First-principles data

| Crystal | Symmetry | Case | Functional | Result |
|---|---|---|---|---|
| Ni3Co3S8 | R-3m | - | DFT-r2SCAN | crystallographic density D_x 4.76 g/cc; energy relative to competing phases 41 meV/atom; cohesive energy per atom 4.19 eV per atom; DOS at E_F 0.38 per eV per atom |
| WBI2Cl4 | Pmma | element: W | PBEsol+U+V (U and V by linear response) | maximum atomic moment m_max within PBEsol+U+V 1.79 Bohr magnetons |